{"formula": "TaPtSi2", "sg": "P4/mmm", "xc": "r2SCAN", "electronic density of states near the Fermi level (within about 0.2 eV) [states/eV per atom]": 0.496, "⟨v_F⟩ [10⁵ m/s]": 5.242}
{"formula": "TaS₂", "sg": "R-3m, rhombohedral", "xc": "r2SCAN+rVV10", "electronic density of states near the Fermi level (within about 0.2 eV) [states/eV per atom]": 0.487, "⟨v_F⟩ [10⁵ m/s]": 5.432}
{"formula": "PbPdO₂", "sg": "Imma, orthorhombic", "case": "uniaxial [001] strain of +0.75%", "xc": "PBEsol", "remark": "doubtful", "electronic density of states near the Fermi level (within about 0.2 eV) [states/eV per atom]": 0.071}
{"formula": "CaZrPd4As2", "sg": "R-3m", "case": "at 2 GPa", "xc": "PBEsol", "electronic density of states near the Fermi level (within about 0.2 eV) [states/eV per atom]": 0.165}
{"formula": "NbMo₃C₂N₂", "sg": "Pm, monoclinic", "xc": "LAK", "electronic density of states near the Fermi level (within about 0.2 eV) [states/eV per atom]": 0.252}
{"formula": "YHg", "sg": "Pm-3m, cubic", "case": "ε_biax = -2% in the (001) plane", "xc": "r2SCAN", "electronic density of states near the Fermi level (within about 0.2 eV) [states/eV per atom]": 0.763, "⟨v_F⟩ [10⁵ m/s]": 4.715, "strain-induced change in total energy [meV per atom]": 5.598, "mean in-plane normal stress in the tension-positive convention [GPa]": -1.547}
{"formula": "TiTa₂NbC₄", "sg": "R3m, rhombohedral", "case": "ε_biax = -1% in the (0001) plane", "xc": "rev-vdW-DF2", "electronic density of states near the Fermi level (within about 0.2 eV) [states/eV per atom]": 0.303}
{"formula": "TaSi4C5", "sg": "Imm2", "xc": "PBE", "electronic density of states near the Fermi level (within about 0.2 eV) [states/eV per atom]": 0.182}
{"formula": "LiMg₂", "sg": "P-3m1, trigonal", "case": "uniaxial [11-20] strain of +2.25%", "xc": "PBE+D3", "electronic density of states near the Fermi level (within about 0.2 eV) [states/eV per atom]": 0.406}
{"formula": "TaNbSe2Te2", "sg": "P3m1", "xc": "PBE+D3(BJ)", "electronic density of states near the Fermi level (within about 0.2 eV) [states/eV per atom]": 0.931}
{"formula": "CoNiGeSi", "sg": "Pmc21", "case": "-2.25% biaxial strain in the (100) plane", "xc": "PBEsol", "electronic density of states near the Fermi level (within about 0.2 eV) [states/eV per atom]": 0.294}
{"formula": "LiCu", "sg": "R-3m, rhombohedral", "case": "keeping the LiZn lattice", "xc": "PBE+D3", "electronic density of states near the Fermi level (within about 0.2 eV) [states/eV per atom]": 0.354}
{"formula": "HfVS₄", "case": "sheet", "xc": "PBE", "electronic density of states near the Fermi level (within about 0.2 eV) [states/eV per atom]": 0.675, "largest atomic spin magnetic moment [Bohr magnetons]": 0.000, "spin polarisation in the vicinity of the Fermi level [%]": 85.29}
{"formula": "C54 TiSi2", "sg": "Fddd", "case": "+1.5% biaxial strain in the (001) plane", "xc": "PBE", "electronic density of states near the Fermi level (within about 0.2 eV) [states/eV per atom]": 0.372, "strain-induced change in total energy [meV per atom]": 5.508, "mean in-plane normal stress in the tension-positive convention [GPa]": 4.550}
{"formula": "ScNbGe4", "sg": "F222", "case": "on the lattice of ScNbSi4", "xc": "r2SCAN", "electronic density of states near the Fermi level (within about 0.2 eV) [states/eV per atom]": 0.296}
{"formula": "MoAl₃", "sg": "I4/mmm, tetragonal", "xc": "PBE", "electronic density of states near the Fermi level (within about 0.2 eV) [states/eV per atom]": 0.785, "⟨v_F⟩ [10⁵ m/s]": 3.027, "elastic constant C11 [GPa]": 159.3, "elastic constant C12 [GPa]": 178.8, "elastic constant C13 [GPa]": 79.68, "elastic constant C33 [GPa]": 255.8}
{"formula": "beta-MoGe2", "sg": "I4/mmm", "case": "+1% biaxial strain in the (001) plane", "xc": "r2SCAN+rVV10", "electronic density of states near the Fermi level (within about 0.2 eV) [states/eV per atom]": 0.167, "⟨v_F⟩ [10⁵ m/s]": 3.987}
{"formula": "Li₃WBr₆", "sg": "Fm-3m, cubic", "xc": "PBEsol", "electronic density of states near the Fermi level (within about 0.2 eV) [states/eV per atom]": 0.859}
{"formula": "LuOs2Si2", "sg": "I4/mmm", "xc": "PBE", "electronic density of states near the Fermi level (within about 0.2 eV) [states/eV per atom]": 0.581}
{"formula": "ZnPbPSb", "sg": "Pmm2, orthorhombic", "xc": "PBE", "electronic density of states near the Fermi level (within about 0.2 eV) [states/eV per atom]": 0.164, "⟨v_F⟩ [10⁵ m/s]": 4.285}
{"formula": "BC8 Sn", "xc": "rev-vdW-DF2", "electronic density of states near the Fermi level (within about 0.2 eV) [states/eV per atom]": 0.317}
{"formula": "AuSbH₄", "sg": "Cmmm, orthorhombic", "case": "external pressure of 4.5 GPa", "xc": "PBEsol", "electronic density of states near the Fermi level (within about 0.2 eV) [states/eV per atom]": 0.179}
{"formula": "CoNiAu₂Sn₄", "sg": "P2/m, monoclinic", "case": "ε_biax = +1% in the (100) plane", "xc": "LAK", "electronic density of states near the Fermi level (within about 0.2 eV) [states/eV per atom]": 0.438}
{"formula": "Li₃Pd", "sg": "I4/mmm, tetragonal", "xc": "PW91", "electronic density of states near the Fermi level (within about 0.2 eV) [states/eV per atom]": 0.297}
{"formula": "Sr₂MnCoO₆", "sg": "P4/mmm, tetragonal", "xc": "PBE", "electronic density of states near the Fermi level (within about 0.2 eV) [states/eV per atom]": 0.603, "spin polarisation in the vicinity of the Fermi level [%]": 3.39, "largest atomic spin magnetic moment [Bohr magnetons]": 2.543}
{"formula": "Ni₃Ga₂Sn₂", "sg": "Cm, monoclinic", "case": "uniaxial [100] strain of +1%", "xc": "PW91", "electronic density of states near the Fermi level (within about 0.2 eV) [states/eV per atom]": 0.479}
{"formula": "Sc2AgGeN4", "sg": "P-6m2", "case": "+0.75% shear strain between [0001] and [11-20]", "xc": "PBEsol", "remark": "doubtful", "electronic density of states near the Fermi level (within about 0.2 eV) [states/eV per atom]": 0.202}
{"formula": "ScN", "sg": "Fm-3m, cubic", "case": "external pressure of 16 GPa", "xc": "PBE", "electronic density of states near the Fermi level (within about 0.2 eV) [states/eV per atom]": 0.029}
{"formula": "A15 Nb₃Sn", "sg": "Pm-3n, cubic", "xc": "r2SCAN", "electronic density of states near the Fermi level (within about 0.2 eV) [states/eV per atom]": 1.427}
{"formula": "Mg₂PbPBr₃", "sg": "P4/mmm, tetragonal", "xc": "PBEsol", "electronic density of states near the Fermi level (within about 0.2 eV) [states/eV per atom]": 0.124}
{"formula": "ZnPbPAs", "sg": "R3m, rhombohedral", "xc": "WC", "electronic density of states near the Fermi level (within about 0.2 eV) [states/eV per atom]": 0.188, "⟨v_F⟩ [10⁵ m/s]": 4.769}
{"formula": "ReSSe", "sg": "P-6m2", "xc": "r2SCAN+D3(BJ)", "electronic density of states near the Fermi level (within about 0.2 eV) [states/eV per atom]": 0.952}